We ran DFT-HSE06 on YMoN3 in Pmc21, No. 26 and found that its formation energy is -0.91 eV per atom.

When Ni2AuSn in Fm-3m, No. 225 is calculated with DFT-PBEsol, the formation energy is -0.15 eV per atom.

When Sc3CPb in Pm-3m, No. 221 is calculated with PET-OMAD-S (machine-learned potential), the formation energy is -0.76 eV per atom.

We ran r2SCAN+SOC on In2CF2 in P-3m1, No. 164 and found that its formation energy is -1.00 eV per atom.

We ran r2SCAN+rVV10 on SrNiSO6 in P312, No. 149 and found that its formation energy is -1.65 eV per atom.

We ran DFT-PBEsol on Sc2YAlO6 in R-3, No. 148 and found that its formation energy is -3.37 eV per atom.

When BaCa8P6 in R-3, No. 148 is calculated with DFT-PBEsol, the formation energy is -1.12 eV per atom.

We ran vdW-DF-cx on ZnY2O4 in Cmcm, No. 63 and found that its formation energy is -3.07 eV per atom.

We ran DFT-r2SCAN on NaSrCdBi in F-43m, No. 216 and found that its formation energy is -0.56 eV per atom.

We ran DFT-PBEsol on CaPtCN in P4/nmm and found that its formation energy is -0.44 eV per atom.

When VAgSi2 in P4/mmm, No. 123 is calculated with DFT-HSE06, the formation energy is 0.06 eV per atom.

When Co5In3 in Im-3m, No. 229 is calculated with DFT-r2SCAN, the formation energy is 0.20 eV per atom.

When NbSiC2 in R3m is calculated with r2SCAN+SOC, the formation energy is 0.02 eV per atom.

We ran r2SCAN+D4 on In2Bi2Te5 in P-3m1, No. 164 and found that its formation energy is -0.31 eV per atom.

When Cs2K2ZnBiP in R3m, No. 160 is calculated with DFT (LDA), the formation energy is -0.40 eV per atom.

When InSeF in P63mc is calculated with RPA@r2SCAN, the formation energy is -1.43 eV per atom.